Simulation summary

PBE gives ordered BaZr₀.₅Ti₀.₅O₃ (space group Fm3̄m) (remark: doubtful: it includes the strain energy of another functional's geometry) an energy difference ΔE with respect to the Pmm2 phase of -3.85 meV atom⁻¹. PBE gives O₅Ta₂ (space group I4/mmm) an energy difference ΔE with respect to the Pmm2 phase of 66.17 meV atom⁻¹.